{"compound": "the reaction H2O* + O* → 2 OH* on Ni-terminated δ-Ni2Si(100) (axes b < a < c) precovered with 15.3 Si per nm²", "system": "1.05 nm² cell", "method": "r2SCAN+rVV10//rev-vdW-DF2", "remark": "the same calculation in rev-vdW-DF2 missed its lab check on clean surfaces' barriers; the top lies below the separated reactants or products", "reverse activation barrier from the separately adsorbed products [eV]": 0.02, "energy of the transition state less that on the clean surface, both relative to the gas [eV]": -1.58}
{"compound": "interstitial O defect near the a-Al2O3/β-Ga2O3 interface with (-201) orientation", "system": "0.7 Å into the β-Ga2O3 from interface 1, bonded to 1 Al + 1 Ga + 1 O at charge +1, bonded to 3 Al at charge -2", "method": "DFT-HSE06", "remark": "one site in one model; shallow levels aren't counted; the defect moves or rebonds away from this site; its depth differs with its charge", "stable charge with the Fermi level at the VBM of β-Ga2O3 [e]": 1, "stable charge with the Fermi level at the CBM of β-Ga2O3 [e]": -2}
{"compound": "ordered ZnSe0.25S0.75", "space_group": "P-43m, #215", "system": "Zn-site vanadium, alloy with ordered site occupancies", "method": "DFT-HSE06", "distance from the V atom to its nearest neighbour, S (charge +1) [Å]": 2.32, "displacement of the V atom from the lattice site (charge +1) [Å]": 0.03, "distance from the V atom to its nearest neighbour, S (charge 0) [Å]": 2.40, "displacement of the V atom from the lattice site (charge 0) [Å]": 0.17}
{"compound": "Si(111), with one OH on each top Si atom", "system": "ordered monolayer of the aminosilane C16H37NSi (O-H* + R-SiMe2(NMe2) → O-SiMe2R* + HNMe2, R = dodecyl), 2.61 molecules/nm², 1 per cell", "method": "r2SCAN+rVV10 on rev-vdW-DF2 geometries", "remark": "this kind of calculation missed its lab check; such changes were mostly too negative", "change in work function on coating (the step in the vacuum level, with no band bending) [eV]": -0.17}
{"compound": "amorphous In-Zn oxide (In:Zn = 1:2)", "system": "O atom (bonded to 4 Zn at 1.92 to 2.14 Å), defect-free, quenched sample 7", "method": "HSE06 on r2SCAN geometries", "remark": "such values missed their lab check; a learned potential made the glass; the sign means little, as η is near 1", "quadrupole coupling C_Q of ¹⁷O [MHz]": 2.39}
{"compound": "tin(IV) sulfide (SnS2)", "space_group": "P-3m1, #164", "system": "1T-type polytype", "method": "rev-vdW-DF2", "lattice constant a [Å]": 3.687, "lattice constant c [Å]": 5.882}
{"compound": "zinc-blende ZnSe", "space_group": "F-43m", "system": "interstitial H next to interstitial H, charge 0, atom: Se with 4 Zn at 2.44 to 2.49 Å, 2.9 Å from the defect", "method": "PBEsol ΔSCF on r2SCAN geometries", "remark": "such values missed their lab check, which had only other elements", "core-level Se 3d binding-energy shift (relative to the perfect crystal) [eV]": -0.06}
{"compound": "amorphous Si3N4 slab bearing 4.3 NH2 and 4.3 NH per square nanometer of surface", "system": "band of the N-H stretch of NH bonded to two Si (one mode per cell) at the reacting site before the step N-H* + SiMe3(NMe2) → N-SiMe3* + HNMe2, 1.2 nm² supercell", "method": "DFT-PBEsol", "remark": "not checked against measurements; one small patch, and a learned potential made the glass", "infrared intensity (per cell, field normal to the surface) [km/mol]": 1.5}
{"compound": "MgCp2 adsorbed on chlorinated rutile TiO2(110), with 2.6 terminal Cl and 2.6 bridging Cl per nm²", "system": "coverage 0.87 per nm², intact", "method": "ωB97M-V//r2SCAN+rVV10", "remark": "not checked against measurements; depends on the slab's thickness", "adsorption energy (negative if bound) [eV]": -1.09}
{"compound": "C_i near the Al2O3/4H-SiC(0001) interface", "system": "2.8 Å into the amorphous Al2O3 from interface 1, the Si face, (0001), of 4H-SiC against Al2O3, bonded to 1 Al + 2 O at charge +2, bonded to 2 Al + 1 H + 1 O at charge -2", "method": "DFT-r2SCAN", "remark": "one site in one model; shallow levels aren't counted; its rebonding leaves an atom further out short of a bond; the defect moves or rebonds away from this site; its depth differs with its charge", "stable charge with the Fermi level at the VBM of 4H-SiC [e]": 2, "stable charge with the Fermi level at the CBM of 4H-SiC [e]": -2}
{"compound": "a regular Si-O bond near the interface of SiO2 on 4H-SiC(11-20)", "system": "0.2 Å into the 4H-SiC from interface 1, total charge 0, reaction: Si-O + H2 → Si-H + H-O", "method": "r2SCAN+rVV10", "remark": "one path at one site in one model; not checked against measurements", "energy of the initial state relative to the neutral site alone and H2 in the gas [eV]": -0.09, "energy of the transition state relative to the neutral site alone and H2 in the gas [eV]": 3.15, "energy of the final state relative to the neutral site alone and H2 in the gas [eV]": 1.72}
{"compound": "ruthenium metal (Ru)", "space_group": "P6_3/mmc, #194", "system": "ordered alloy with Mg substituting for 1 of 16 Ru atoms, cell formula Ru15Mg, SG P-6m2, charge 0, tensile axis [0001], other σij = 0", "method": "RPBE", "true tensile stress (at 1% tensile strain) [GPa]": 4.14, "true tensile stress (at 2.5% tensile strain) [GPa]": 9.81, "true tensile stress (at 5% tensile strain) [GPa]": 17.8, "true tensile stress (at 7.5% tensile strain) [GPa]": 23.3, "true tensile stress (at 10% tensile strain) [GPa]": 26.4, "true tensile stress (at 12.5% tensile strain) [GPa]": 27.6}
{"compound": "CuAu-I ordered InGaAs2", "space_group": "P-4m2", "system": "Rh on Ga's site, net spin 1 μB at charge +1 and 2 μB at charge 0", "method": "HSE06 + one-dimensional multiphonon theory", "remark": "the spin is unsure; other routes probably dominate; depends on where the coupling is taken; such values missed their lab check badly, and real capture can be far faster", "direct multiphonon capture cross-section at 300 K (electron capture at charge +1) [cm²]": 8e-22, "direct multiphonon capture cross-section at 150 K (electron capture at charge +1) [cm²]": 1.4e-22, "direct multiphonon capture cross-section at 450 K (electron capture at charge +1) [cm²]": 1.5e-21, "direct multiphonon capture coefficient at 300 K (electron capture at charge +1) [cm³/s]": 4.8e-14, "activation energy of the capture cross-section near 300 K (electron capture at charge +1) [eV]": 0.05}
{"compound": "uncovered (111) face of iridium", "system": "band of the symmetric C-H stretch of CH3 bonded to Ir (one mode per cell) at the reacting site before the step Me* + H* → CH4 (earlier: CH4 dissociates at a bond to H), 1.0 nm² supercell", "method": "DFT-PBEsol", "remark": "not checked against measurements", "infrared intensity (per cell, field normal to the surface) [km/mol]": 1.9}
{"compound": "Mo", "space_group": "Im-3m", "system": "ordered alloy with Cu on 1 of 16 Mo sites, neutral Mo15Cu cell of symmetry Pm-3m, in tension along [100], other stresses relaxed", "method": "DFT-PBEsol", "true tensile stress (at 11.9% tensile strain) [GPa]": 23.9, "true tensile stress (at 12.5% tensile strain) [GPa]": 23.7, "true tensile stress (at 13.8% tensile strain) [GPa]": 22.9, "true tensile stress (at 15% tensile strain) [GPa]": 21.3}
{"compound": "o-hafnium dioxide", "space_group": "Pca2_1, #29", "system": "F-Zr pair (F_O–Zr_Hf), ground-state structure at each charge state q", "method": "DFT-HSE06", "remark": "the supercell may bias an open shell's anisotropy; not checked against measurements", "change in formation energy at a hydrostatic volume change of -1.5% (charge 0) [meV]": 73, "change in formation energy at a hydrostatic volume change of +1.5% (charge 0) [meV]": -70, "change in formation energy at -2% biaxial strain in the (001) plane (charge 0) [meV]": 76, "change in formation energy at +2% biaxial strain in the (001) plane (charge 0) [meV]": -86, "change in formation energy at -1% strain under uniaxial stress along [100] (charge 0) [meV]": -4, "change in formation energy at +1% strain under uniaxial stress along [100] (charge 0) [meV]": 3}